Calculations on SrCuInS3 (space group Cmcm, #63) with r²SCAN yield a lattice constant a of 3.887 Å, a b-axis lattice constant of 12.73 Å, a c-axis lattice parameter of 10.11 Å, a crystallographic density Dx of 4.807 g/cm^3, a mean distance to the closest neighbouring atom of 2.496 Å and a mean S NN distance of 2.342 Å. Calculations on substitutional Al on the Sn site (Al_{Sn}) in RhSn2 (space group Fm-3m, #225) (substituted fraction x = 1/16) with r²SCAN yield a lattice constant a of 6.319 Å, an average of the 4 shortest interatomic distances from the doping site of 2.682 Å and a relative change in mean atomic volume of -1.297 %. With r²SCAN, we obtain for RuPt4 (space group I4/m, #87) a lattice constant a of 6.181 Å and a c-axis lattice parameter of 3.902 Å. Calculations on W2RuPt (space group I4/mmm, #139) with r²SCAN yield a lattice constant a of 3.902 Å, a c-axis lattice parameter of 7.847 Å, a crystallographic density Dx of 18.45 g/cm^3, a mean distance to the closest neighbouring atom of 2.759 Å and a smallest interatomic separation of 2.759 Å. With r²SCAN, we obtain for substitutional Hg on the In site (Hg_{In}) (site 3 of 7) in In7P4As3 (space group Cm, #8) (7.14% Hg doping) a lattice constant a of 18.53 Å, a b-axis lattice constant of 4.232 Å, a c-axis lattice parameter of 10.34 Å, an average of the 4 shortest interatomic distances from the doping site of 2.594 Å and a relative change in mean atomic volume of -0.203 %. Calculations on substitutional W on the Ta site (W_{Ta}) in L12 TaCo3 (12.5% W doping) with r²SCAN yield a lattice constant a of 3.595 Å, an average of the 12 shortest interatomic distances from the doping site of 2.516 Å and a relative change in mean atomic volume of -0.465 %. Calculations on Sc substituting for Ni in Ni2GeO4 (space group Fd-3m) (1 in 8) with r²SCAN yield a lattice constant a of 8.291 Å, an average of the 6 shortest interatomic distances from the doping site of 2.097 Å and a relative change in mean atomic volume of 2.529 %. Calculations on substitutional Bi on the Se site (Bi_{Se}) (next to 3 Cr and 1 Cu) in CuInCr4Se8 (space group I-4m2, #119) (substituted fraction x = 1/16) with GGA-PBEsol yield a lattice constant a of 7.462 Å, a c-axis lattice parameter of 10.51 Å, an average of the 4 shortest interatomic distances from the doping site of 2.681 Å and a relative change in mean atomic volume of 1.097 %. Calculations on MoCuAl4 (space group I4/mmm) with r²SCAN yield a lattice constant a of 6.175 Å and a c-axis lattice parameter of 5.510 Å. Calculations on V4GeSe8 (space group F-43m, #216) with r²SCAN yield a lattice constant a of 10.38 Å. In experiments on it, a = 10.139 Å (cubic). Calculations on substitutional Sr on the K site (Sr_{K}) (next to 6 Cl) in K5AuCl4 (space group C2/m, #12) (substituted fraction x = 1/25) with r²SCAN yield a lattice constant a of 15.04 Å, a b-axis lattice constant of 4.468 Å, a c-axis lattice parameter of 11.13 Å, an average of the 6 shortest interatomic distances from the doping site of 2.928 Å and a relative change in mean atomic volume of 0.503 %. With r²SCAN, we obtain for WMo8Pt3 (space group P2/m, #10) a lattice constant a of 5.591 Å, a b-axis lattice constant of 3.939 Å and a c-axis lattice parameter of 8.827 Å. With GGA-PBEsol, we obtain for substitutional Hg on the Al site (Hg_{Al}) in Fe4CoAl2 (space group R-3m, #166) (substituted fraction x = 1/8) a lattice constant a of 4.015 Å, a c-axis lattice parameter of 17.43 Å, an average of the 14 shortest interatomic distances from the doping site of 2.698 Å and a relative change in mean atomic volume of 3.440 %. Calculations on HgZn3Se2Te2 (space group P3m1, #156) with r²SCAN yield a lattice constant a of 4.231 Å and a c-axis lattice parameter of 14.05 Å. Calculations on substitutional Cd on the Pt site (Cd_{Pt}) in Pt2B (space group P63/mmc, #194) (substituted fraction x = 1/16) with r²SCAN yield a lattice constant a of 2.962 Å, a c-axis lattice parameter of 10.31 Å, an average of the 3 shortest interatomic distances from the doping site of 2.571 Å and a relative change in mean atomic volume of 2.080 %. Calculations on substitutional Sn on the Al site (Sn_{Al}) (site 1 of 3) in h-TiAl2 (substituted fraction x = 1/24) with r²SCAN yield a lattice constant a of 3.935 Å, a b-axis lattice constant of 12.15 Å, a c-axis lattice parameter of 3.993 Å, an average of the 12 shortest interatomic distances from the doping site of 2.865 Å and a relative change in mean atomic volume of 1.355 %. With GGA-PBEsol, we obtain for Ga substituting for Co in Fe7Co (space group Pmmm) (1 in 4) a lattice constant a of 2.804 Å, a b-axis lattice constant of 3.955 Å, a c-axis lattice parameter of 7.923 Å, an average of the 8 shortest interatomic distances from the doping site of 2.464 Å and a relative change in mean atomic volume of 0.643 %. With GGA-PBEsol, we obtain for substitutional Cd on the Ga site (Cd_{Ga}) in NiGaF6 (space group R-3, #148) (substituted fraction x = 1/4) a lattice constant a of 4.893 Å, a c-axis lattice parameter of 13.25 Å, an average of the 6 shortest interatomic distances from the doping site of 2.162 Å and a relative change in mean atomic volume of 2.337 %. With GGA-PBEsol, we obtain for a (100) film of PdPb2 (film thickness ~14 Å) a lattice constant a of 5.816 Å, a b-axis lattice constant of 6.875 Å, a mean distance to the closest neighbouring atom of 2.837 Å and a geometric thickness (center to center of the outermost atoms) of 12.52 Å. With r²SCAN, we obtain for Cu2C3S3 (space group P-1, #2) a lattice constant a of 3.884 Å, a b-axis lattice constant of 8.230 Å and a c-axis lattice parameter of 8.319 Å. Calculations on substitutional Au on the Pt site (Au_{Pt}) (site 2 of 2) in Pt3CuAl8 (space group C2/m, #12) (substituted fraction x = 1/9) with GGA-PBEsol yield a lattice constant a of 7.189 Å, a b-axis lattice constant of 4.150 Å, a c-axis lattice parameter of 13.76 Å, an average of the 8 shortest interatomic distances from the doping site of 2.606 Å and a relative change in mean atomic volume of 0.473 %. Calculations on Ag3Te2 (space group P2, #3) with r²SCAN yield a lattice constant a of 4.332 Å, a b-axis lattice constant of 6.674 Å and a c-axis lattice parameter of 4.337 Å. With GGA-PBEsol, we obtain for substitutional Sb on the Zn site (Sb_{Zn}) (4-fold site) in Zn4As2Se (space group Cmcm, #63) (substituted fraction x = 1/16) a lattice constant a of 6.763 Å, a b-axis lattice constant of 11.11 Å, a c-axis lattice parameter of 7.945 Å, an average of the 4 shortest interatomic distances from the doping site of 2.978 Å and a relative change in mean atomic volume of 2.886 %. Calculations on Sc3Co2Pd (space group P4/mmm, #123) with r²SCAN yield a lattice constant a of 3.195 Å, a c-axis lattice parameter of 9.601 Å, a crystallographic density Dx of 6.085 g/cm^3, a mean distance to the closest neighbouring atom of 2.737 Å and a smallest interatomic separation of 2.705 Å.